* amorphous InGaZnO4 of low density (5.24 g/cm³), H atom (of a hydroxyl; nearest O at 0.975 and 1.92 Å; its O has Zn at 2.01 Å (which has 4 O), Zn at 2.06 Å (5 O), In at 2.45 Å (6 O)) at interstitial H (charge -1; as a hydroxyl; nearest metals Ga at 2.4 Å, Zn at 2.5 Å, Zn at 2.5 Å, In at 2.6 Å and In at 3.1 Å): DFT (r2SCAN) (remark: such values missed their lab check, which had only other elements; a learned potential made the glass; metals trap two of the electrons, and in HSE06 such forms are almost never as stable as charge +1; includes a lasting rearrangement of the glass) quadrupole coupling C_Q of ²H 0.258 MHz, field-gradient asymmetry η 0.03